formula, space group, case, functional, remark, result
BaMn₂OTe₂, "Pmmn, No. 59", -, r²SCAN+rVV10, -, shear modulus 19 GPa; Young's modulus 50 GPa
cobalt rhodium selenide CoRhSe₃, "R3̄, No. 148", -, r²SCAN+rVV10, -, density 7.54 g/cm³; energy above competing phases 36 meV/atom; cohesive energy 4.19 eV/atom
cinnabar-type HgSe(101̄2) slab, "P3₂21, No. 154", -, r²SCAN+rVV10, -, surface energy 0.36 J/m²
SnGeTe2, R3m, -, "strained cells' levels (r²SCAN, without spin-orbit coupling)", -, electrons' deformation potential 2.4 eV
Sm₂GeO₅, "C2/c, No. 15", -, HSE06, -, lattice thermal conductivity in its best direction at 300 K by the Boltzmann equation in HSE06 2.79 W/(m K)
BaOs4B4, P42/n, -, r²SCAN, -, bulk modulus 240 GPa
Fe-Co-Al compound Fe₅Co₄Al, "Amm2, No. 38", -, "phonons alone in PBEsol, with the spins held in order, at 300 K", -, phonon-limited resistivity at 300 K 5.57 μΩ cm; phonon-limited mean free path of electrons at 300 K 29.3 nm
gadolinium iron iridium boride Gd₂FeIrB₄, "P2₁/m, No. 11", -, r²SCAN+rVV10, the magnetic order is undecided, net moment 1.58 μB per atom
LiLu₂AgMg₈S₁₂, "F222, No. 22", -, r²SCAN, -, shear modulus 48 GPa; Young's modulus 119 GPa
LiCa₃Mg₅P₅S, "P3m1, No. 156", -, "an independent-particle absorption spectrum (r²SCAN, shifted to G0W0's gap)", -, calculated height of the onset of absorption above the band gap 1.00 eV; birefringence at 589 nm 0.029; refractive index at 589 nm 2.58
manganese zirconium chloride MnZr₂Cl₆, "P3̄m1, No. 164", temperature: 300, Boltzmann equation in r²SCAN+U+rVV10, without scattering by spins, mean lattice thermal conductivity in r2SCAN+U with dispersion forces at 300 K 14.1 W/(m K); lattice thermal conductivity in its worst direction at 300 K by the Boltzmann equation in r2SCAN+U 0.86 W/(m K); ratio of the best direction's lattice thermal conductivity to the worst's at 300 K by the Boltzmann equation in r2SCAN+U 24.06
Sc₆HfTa₂C₆N₃, "P3̄m1, No. 164", -, r²SCAN, -, energy of formation -1.25 eV per atom